Calculated properties

| Formula | Symmetry | Functional | Remark | Result |
|---|---|---|---|---|
| Rb₄ZnP₂ | R3̄m, rhombohedral | MACE-MPA-0 (machine-learned potential) | without LO-TO splitting | top optical phonon 412 cm⁻¹ |
| InGa₂AlSb₄ | I4̄, tetragonal | DFT-PBEsol | - | lowest optical phonon at the zone centre (negative if imaginary) 47.94 cm⁻¹; mean lattice thermal conductivity at 300 K 14.34 W/(m K); lattice thermal conductivity across the c axis at 300 K 14.78 W/(m K); lattice thermal conductivity along the c axis at 300 K 13.45 W/(m K); mean lattice thermal conductivity at 300 K with a single isotope of each element 14.45 W/(m K) |